an O vacancy near the interface of SiO2 on the polar faces of 4H-SiC, 3.1 Å into the amorphous SiO2 from interface 1, the Si face, (0001), of 4H-SiC against SiO2, at a site bonded to 2 Si, Fermi level at the VBM of 4H-SiC, against O2 molecules by r²SCAN (remark: one site in one model; not checked against measurements) → defect formation energy in charge state +2 5.62 eV, defect formation energy in charge state +1 6.25 eV, defect formation energy in charge state 0 5.94 eV
atomic H adsorbed on Ir(111) precovered with 9.7 O per nm², 1.03 nm² cell by optB88-vdW//rev-vdW-DF2 (remark: the same calculation in rev-vdW-DF2 missed its lab check on clean surfaces; the layer rearranges into a higher form than its reference, and a lower one may exist; the search may have missed a lower arrangement of the layer) → formation energy with H2(g) as the reference state 0.01 eV, ΔE_ads relative to the clean surface (positive = weaker adsorption) 0.48 eV
Ru(C2H5)(CO)2(ads) on Ru(10-11) by r2SCAN+rVV10//rev-vdW-DF2 (remark: the same calculation in rev-vdW-DF2 missed its lab check; some starts fell apart, so it may be short-lived) → E_f (vs. Ru(s), CH4(g), H2O(g), H2(g)) 2.99 eV
SiClI on Ru/Si-terminated RuSi(110) (CsCl prototype) by r2SCAN+rVV10//rev-vdW-DF2 (remark: the same calculation in rev-vdW-DF2 missed its lab check) → E_form using HCl, SiH4, HI and H2 gases as references -2.82 eV